Formula, Symmetry, Case, Functional, Remark, "Em (3D diffusion, without ZPE) [eV]", Em for 3D diffusion (incl. r2SCAN ZPE) [eV]
Al3Sc, Pm-3m, O migration by the interstitial mechanism, r2SCAN+rVV10 on rescaled r2SCAN geometries, not checked against measurements, 0.58, 0.54